[r2SCAN+rVV10] Ni(001) on ZnGa2O4(001) (spinel structure) (remark: this method failed a lab check: a work of adhesion's change between two substrates): W_sep = 1.62 J/m², metal–substrate work of adhesion W_a (not exceeding 2σ_metal) = 1.62 J/m², contact angle = 116 deg
[r2SCAN+rVV10] P63/mmc AuSn(10-10) on Pm-3m BaSnO3(100), fit 3: shortest interfacial contact distance = 2.19 Å, interface dipole Δ = 0.344 eV
[r2SCAN+rVV10] CrO2(110) (P42/mnm) on CuSe2(010) (Pnnm): W_sep = 0.870 J/m², shortest interfacial contact distance = 1.74 Å, Φ(film) − Φ(substrate) = 0.968 eV
[r2SCAN+rVV10] GeSe(100) (Pnma) on SrMg2As2(0001) (P-3m1): W_sep = 0.657 J/m², shortest interfacial contact distance = 2.70 Å, interface dipole Δ = 0.706 eV